First-principles data

According to r2SCAN+rVV10, the (001) monoclinic W2O2Se5 surface (C2/c, no. 15) (remark: perhaps lowered by a distortion) has a surface energy of 0.53 J/m2.
At the r²SCAN level, the (103) tetragonal CaPdPtSi2 surface (I4mm, no. 107) shows a surface energy of 1.09 J/m2.
According to r2SCAN+rVV10, the (0001) rhombohedral LuSI surface (R-3m, no. 166) has a surface energy of 0.10 J/m2.
At the GGA-PBE level, the (110) surface of antiperovskite La3InN (Pm-3m) shows a surface energy of 0.93 J/m2.
At the r²SCAN level, the (101) tetragonal Pd8P surface (P4/nmm, no. 129) shows a surface energy of 1.60 J/m2.
At the r2SCAN+rVV10 level, the (001) monoclinic TiOBr2 surface (C2/m, no. 12) shows a surface energy of 0.13 J/m2.
According to r²SCAN, the (10-1) monoclinic AcIr3B2 surface (C2/m, no. 12) has a surface energy of 1.29 J/m2.
At the rev-vdW-DF2 level, the (130) surface of Cu2HfBr6 (C2/m) shows a surface energy of 0.14 J/m2.
At the r2SCAN+rVV10 level, the (10-10) hexagonal Ti3Rh2In3 surface (P-62m, no. 189) shows a surface energy of 1.75 J/m2.
At the r²SCAN level, the (21-31) β-V2N surface (P-31m, no. 162) shows a surface energy of 2.85 J/m2.
According to GGA-PBE, the (110) cubic La3Bi surface (Pm-3m, no. 221) has a surface energy of 0.80 J/m2.
At the r2SCAN+rVV10 level, the (130) orthorhombic Ba2InN surface (Cmcm, no. 63) shows a surface energy of 0.47 J/m2.
At the GGA-PBE level, the (0001) rhombohedral La2Th4Tc9Os3 surface (R-3m, no. 166) (alternate slab termination) shows a surface energy of 1.37 J/m2.
According to r²SCAN, the (100) orthorhombic BaPtCd surface (Pnma, no. 62) has a surface energy of 0.68 J/m2.
At the r²SCAN level, the (0001) hexagonal NaReN2 surface (P63/mmc, no. 194) (alternate slab termination) (remark: may be polar) shows a surface energy of 2.51 J/m2.
According to GGA-PBE, the (211) surface of La2Ir (I4/mcm) has a surface energy of 0.46 J/m2.
According to r²SCAN, the (0001) surface of Ba2Pd6Cd (R-3m) (another cut) has a surface energy of 0.88 J/m2.
According to r²SCAN, the (110) cubic Ca6SnSbO2 surface (Fm-3m, no. 225) has a surface energy of 0.63 J/m2.
At the GGA-PBE level, the (112) tetragonal BaNiS2 surface (P4/nmm, no. 129) (spin polarization neglected) shows a surface energy of 0.36 J/m2.
At the GGA-PBE level, the (112) surface of SrGa4 (I4/mmm) shows a surface energy of 0.57 J/m2.
At the r²SCAN level, the (100) monoclinic CaRhSi surface (P21/c, no. 14) shows a surface energy of 0.72 J/m2.
According to r²SCAN, the (010) orthorhombic RhTaO4 surface (Cmmm, no. 65) has a surface energy of 0.94 J/m2.
According to r2SCAN+rVV10, the (0001) rhombohedral PbTi(BO3)2 surface (R-3, no. 148) (alternate slab termination) (remark: may be polar) has a surface energy of 1.71 J/m2.
At the r2SCAN+rVV10 level, the (0001) hexagonal TlZr3N2 surface (P63/mmc, no. 194) shows a surface energy of 1.96 J/m2.
According to r²SCAN, the (0001) trigonal Ni2GaBi2 surface (P-3m1, no. 164) (spin polarization neglected) has a surface energy of 0.08 J/m2.
At the r²SCAN level, the (011) surface of IrPtSi (Pnma) shows a surface energy of 2.09 J/m2.
According to r²SCAN, the (100) surface of TiNb (Pm-3m) has a surface energy of 1.98 J/m2.
At the GGA-PBE level, the (211) cubic CrBe3 surface (Pm-3m, no. 221) (spin polarization neglected) shows a surface energy of 3.32 J/m2.
According to r²SCAN, the (001) surface of K7LiSc8Cl16F16 (Fmm2) has a surface energy of 0.29 J/m2.
At the r²SCAN level, the (010) orthorhombic ZrGa2 surface (Cmcm, no. 63) shows a surface energy of 1.16 J/m2.
According to r2SCAN+rVV10, the (001) tetragonal Nb3Au2 surface (I4/mmm, no. 139) has a surface energy of 1.96 J/m2.
According to r2SCAN+rVV10, the (001) monoclinic Y2CuO2Br3 surface (Pm, no. 6) has a surface energy of 0.10 J/m2.